First-principles data

1. monoclinic LiMoP2O8 (space group P21/c, monoclinic): DFT-PBE V/N 12.5 Å3/atom
2. trigonal MoSiC2 (space group P3m1, trigonal): PET-MAD-S 1.6 (machine-learned potential) compression modulus 214 GPa